Q: What does r2SCAN+rVV10 give for a (10-11) slab of In4CdSb4Se (space group #160) (In termination above Se)?
A: The work function is 4.98 eV.